DFT results

## a free-standing (211) film of 2 cation layers cut from antipolar orthorhombic (Pbca) Hf0.5Zr0.5O2, indexed on a 10.0 × 5.2 × 5.1 Å cell, Hf and Zr in alternate planes, bare
r2SCAN+rVV10 results
remark: the same calculation in HSE06 missed its lab check; it may have no barrier to the lower form; only metastable; the k-mesh can miss a band edge
ionisation energy I from bulk Ev at the face with higher E_vac: 7.39 eV
IP (bulk VBM, lower-vacuum-level side): 7.36 eV

## m-HfO₂ (001) slab in vacuum (P21/c, 6 cation layers), with 1 HCl taken up on each face per 26 Å² cell
r2SCAN+rVV10 results
remark: the same calculation in HSE06 missed its lab check; sensitive to the arrangement of H; the k-mesh can miss a band edge
IP (bulk VBM, average of both sides): 7.90 eV

## vacuum-separated ZrO₂ (110) slab containing 4 cation planes and constructed from the non-centrosymmetric orthorhombic structure (space group Pca2_1), polar axis c, bare
one-shot HSE06 on r2SCAN+rVV10 orbitals and geometries results
remark: not checked against measurements; the k-mesh can miss a band edge
IP (average of both sides): 6.75 eV
E_vac − E_CBM averaged over both faces: 1.48 eV
calculated band gap Eg (counting any surface states): 5.3 eV